Calculated properties

Compound	Symmetry	Case	expt.	Method	Remark	Formation energy per atom [eV atom⁻¹]
CaMg₈Rh₄ intermetallic	I4/mmm, no. 139	-	-	MS2	doubtful: it includes the strain energy of another functional's geometry	-0.31
Mg3Au2Zn2	Cmmm	-	-	PET-MAD-S 1.6 (machine-learned potential)	-	-0.36
Rb₂LiCrI₆ (rubidium lithium chromium iodide)	P3̄m1, no. 164	-	-	r²SCAN	-	-1.37
Hf₂Zn₂Ga intermetallic	Cmmm, no. 65	-	-	PET-MAD-S 1.6 (machine-learned potential)	-	-0.34
ScSeS	P-1	-	-	AM05	doubtful: it includes the strain energy of another functional's geometry	-1.55
SrY₄Rh₅ intermetallic	P4/mmm, no. 123	-	-	r²SCAN	-	-0.75
MgHfPtZn	F-43m	-	-	r²SCAN+D3(BJ)+SOC	doubtful: it includes the strain energy of another functional's geometry	-0.68
Zr₃InC (zirconium indium carbide)	Pm3̄m, no. 221	-	-	SevenNet-l3i5 (machine-learned potential)	-	-0.61
ZrTi₃S₄Se₄	Cm, no. 8	-	-	vdW-DF-C09	doubtful: it includes the strain energy of another functional's geometry	-1.43
HgZn4S3Te2	R3m	-	-	GGA-PBEsol	-	-0.46
InAl₄Sb₅ (indium aluminum antimonide)	Imm2, no. 44	-	-	HSE	doubtful: it includes the strain energy of another functional's geometry	-0.27
MgAu₈Ga₂ intermetallic	C2/m, no. 12	-	-	r²SCAN	doubtful: it includes the strain energy of another functional's geometry	-0.20
Zr₃Ti₃FeSe₂ (zirconium titanium iron selenide)	P31m, no. 157	-	-	mBEEF	doubtful: it includes the strain energy of another functional's geometry	-0.62
LaLuO₂Bi₂S₄	Imma, no. 74	-	-	mBEEF	doubtful: it includes the strain energy of another functional's geometry	-1.83
Rh₅NiAl₆ intermetallic	Immm, no. 71	-	-	HSE	-	-1.22
MgNi4Ag4	I4/mmm	-	-	GGA-PBEsol	-	0.09
Mo3MnGa2C2	P3m1	-	-	HSE	doubtful: it includes the strain energy of another functional's geometry	-0.08
Sr₂CaAu₂ intermetallic	P4/mbm, no. 127	-	-	BLYP	doubtful: it includes the strain energy of another functional's geometry	-0.82
Nb2CSe2	P-3m1	sheet, 1 layer	-	rVV10	-	-0.70
Ni₆Cu₇Al intermetallic	Amm2, no. 38	-	-	BEEF-vdW	doubtful: it includes the strain energy of another functional's geometry	-0.02
Ga2Al3PAs4	Imm2	-	-	GGA-PBEsol	-	-0.40
Pd2CuAgBr12	C2/m	-	-	LDA	-	-0.61
BeHg₂PbS₄ (beryllium mercury lead sulfide)	P4̄2m, no. 111	-	-	optB86b-vdW	-	-0.42
Ce₂PtRh₅B₂ (cerium platinum rhodium boride)	I4/mmm, no. 139	-	-	SevenNet-0 (machine-learned potential)	-	-0.79
ZrPd₂Zn₂ intermetallic	P4/mbm, no. 127	-	-	r²SCAN+SOC	doubtful: it includes the strain energy of another functional's geometry	-0.51
Y6AgAuZn4	I4/mmm	-	-	r²SCAN	-	-0.50
FeCu8	I4/mmm	-	-	GGA-PBEsol	not the ground state	0.09
InGa₃Al₄N₂P₆	Cm, no. 8	-	-	r²SCAN	-	-0.40
KInCl₃ (potassium indium chloride)	R3̄, no. 148	-	-	SOGGA	-	-1.40
Cs₈K₂Cu₂O₄TeS	I4/mmm, no. 139	-	-	GAM	-	-0.84
Pd₅Zn intermetallic	P6̄2m, no. 189	-	-	HSE	doubtful: it includes the strain energy of another functional's geometry	-0.30
orthorhombic YAlO₃	-	-	formation enthalpy = -1813.4 kJ/mol (perovskite, 298 K)	r²SCAN	-	-3.70